DFT results

Ti<sub>2</sub>CN [I4<sub>1</sub>/amd], vacancy-assisted Zn migration, ordered alloy, substitutional on the Ti site, paired with a Ti vacancy
functional: r²SCAN
Q<sub>Bader</sub>(Zn), lowest-energy state: 1.10 e
m_Zn, lowest-energy state: 0 Bohr magnetons
relaxation volume Ω<sub>rel</sub> of the lowest-energy state: -0.4 Å³
closest Zn-C contact in the lowest-energy structure: 2.14 Å
closest Zn-N contact in the lowest-energy structure: 2.22 Å

ruthenium monosilicide [Pm-3m], Zn<sub>Ru</sub>
functional: r²SCAN
Zn Bader charge: 0.31 e
magnetic moment on the Zn atom: 0 Bohr magnetons
V<sub>rel</sub>: 2.6 Å³
minimum Zn-Si distance: 2.56 Å
minimum Zn-Ru distance: 2.90 Å

Zn on Zr's site in amorphous ZrB2, mean over sites
functional: r²SCAN
remark: a learned potential made the glass
q<sub>Bader</sub>(Zn): 0.28 e
volume assigned to zinc by Bader partitioning of the charge density: 13.7 Å³
magnetic moment on Zn: 0 Bohr magnetons
distance from Zn to its nearest neighbor: 2.24 Å

hydroxylated wz-ZnO(0001) (5.6 μ-OH nm⁻²), surface Zn atom (bonded to 3 O, and to O of the adsorbate; 1.3 Å below the adsorbate-free surface's top heavy atom; one of 2 alike) beside the adsorbed product of the step OH* + tBuOH → OtBu* + H2O, 0.92 nm⁻² coverage
functional: r2SCAN on r2SCAN+rVV10 geometries
remark: the slab has an unscreened polarization field; the product may have lower forms
net Bader charge of the zinc atom in the ground state: 1.27 e
final-state partial charge on Zn from Bader analysis, including the charge of the core hole: 1.84 e
spread of the Zn 2p3/2 initial-state shifts across like atoms (highest minus lowest): 0.07 eV

cubic zinc sulfide, (Cl<sub>S</sub>–V<sub>S</sub>) defect complex, net charge +1 e
functional: r²SCAN
Bader partial charge q on one zinc atom lying 4.2 Å from the defect center: 0.97 e
Bader partial charge q on one zinc atom lying 4.5 Å from the defect center: 0.88 e
S Bader charge averaged over 2 atoms located 4.9 Å from the center of the defect: -0.93 e
Bader partial charge q on one sulfur atom lying 5.1 Å from the defect center: -0.93 e

RhSi [Pnma], interstitial Zn
functional: r²SCAN
Zn Bader charge: 0.07 e
magnetic moment on the Zn atom: 0 Bohr magnetons
V<sub>rel</sub>: 15.5 Å³
minimum Zn-Si distance: 2.22 Å
minimum Zn-Rh distance: 2.43 Å